Simulation summary

r2SCAN predicts that Hf3InN [Cmcm] has a closest Hf–N contact distance of 2.22 Å and a closest Hf–In contact distance of 2.98 Å. r2SCAN+rVV10 predicts that In2Se [C2/m] has a closest In–Se contact distance of 2.75 Å. r2SCAN+rVV10 gives RhSeCl [P3m1] a closest Rh–Se contact distance of 2.40 Å and a closest Rh–Cl contact distance of 2.52 Å. r2SCAN predicts that HfTiGe2Sb2 [P4mm] has a nearest-neighbour spacing d(Ge–Ge) of 2.65 Å, a closest Ti–Ge contact distance of 2.76 Å, a closest Hf–Ge contact distance of 2.85 Å, a closest Ti–Sb contact distance of 2.87 Å and a closest Hf–Sb contact distance of 2.93 Å. r2SCAN predicts that CeCoGe2 [Cmcm] has a closest Co–Ge contact distance of 2.30 Å and a closest Ce–Ge contact distance of 3.14 Å. r2SCAN predicts that Cm5Nb2O12 [C2/m] has a closest Nb–O contact distance of 1.96 Å and a Cm–O nearest-neighbor distance of 2.35 Å. r2SCAN predicts that V4InGaC2 [P-6m2] has a closest V–C contact distance of 2.01 Å, a closest V–Ga contact distance of 2.69 Å and a closest V–In contact distance of 2.91 Å. r2SCAN+U predicts that SrMn3(BO3)4 [C2] has a closest B–O contact distance of 1.35 Å, a closest Mn–O contact distance of 1.86 Å and a closest Sr–O contact distance of 2.46 Å. r2SCAN predicts that Sr3Pd2Ag4 [C2/m] has a closest Pd–Ag contact distance of 2.68 Å, a closest Sr–Pd contact distance of 3.28 Å and a closest Sr–Ag contact distance of 3.29 Å. r2SCAN+rVV10 predicts that C16H10CdN4O4S2 [P-1] has a closest Cd–O contact distance of 2.19 Å. r2SCAN+rVV10 predicts that CdSnSbAs [R3m] has a closest Sn–As contact distance of 2.57 Å, a closest Cd–As contact distance of 2.61 Å and a closest Sn–Sb contact distance of 2.87 Å. r2SCAN predicts that Rb2NaTiOF5 [I4mm] has a closest Ti–O contact distance of 1.70 Å, a closest Ti–F contact distance of 1.94 Å, a closest Na–F contact distance of 2.29 Å and a closest Rb–F contact distance of 2.95 Å. r2SCAN predicts that Na2Hg3S4 [Pbca] has a closest Hg–S contact distance of 2.35 Å and a closest Na–S contact distance of 2.86 Å. r2SCAN predicts that ScGaGe2 [I4/mmm] has a nearest-neighbour spacing d(Ge–Ge) of 2.85 Å and a closest Sc–Ga contact distance of 2.85 Å. r2SCAN gives BaPt2Ge2 [C2/c] a closest Pt–Ge contact distance of 2.41 Å and a closest Ba–Ge contact distance of 3.45 Å. r2SCAN gives Cr2Pd4Cu3 [C2/m] a nearest-neighbour spacing d(Cu–Cu) of 2.58 Å, a closest Pd–Cu contact distance of 2.61 Å, a closest Cr–Cu contact distance of 2.65 Å and a closest Cr–Pd contact distance of 2.65 Å. r2SCAN predicts that KLiPuS3 [Cmcm] has a closest Li–S contact distance of 2.37 Å, a closest Pu–S contact distance of 2.70 Å and a closest K–S contact distance of 3.23 Å. r2SCAN gives Rh3Al [P63/mmc] a closest Rh–Al contact distance of 2.66 Å. r2SCAN gives CaNi2AsP [I4mm] a closest Ni–P contact distance of 2.25 Å, a closest Ni–As contact distance of 2.36 Å and a closest Ca–As contact distance of 3.05 Å. r2SCAN gives VNi4Pd [F-43m] a nearest-neighbour spacing d(Ni–Ni) of 2.31 Å, a closest Ni–Pd contact distance of 2.71 Å and a closest V–Ni contact distance of 2.71 Å. r2SCAN+rVV10 predicts that Sn5BiSb4 [I4/mmm] has a closest Sn–Sb contact distance of 3.01 Å and a closest Sn–Bi contact distance of 3.08 Å. r2SCAN+U+rVV10 gives KVCl3 [P63/mmc] a closest V–Cl contact distance of 2.47 Å and a closest K–Cl contact distance of 3.44 Å. r2SCAN+rVV10 predicts that InHfSe2 [R3m] has a closest Hf–Se contact distance of 2.66 Å and a closest In–Se contact distance of 3.39 Å. r2SCAN predicts that Sr2Pt4SbAs3 [P-4m2] has a closest Pt–As contact distance of 2.48 Å, a closest Pt–Sb contact distance of 2.64 Å and a closest Sr–Pt contact distance of 3.33 Å.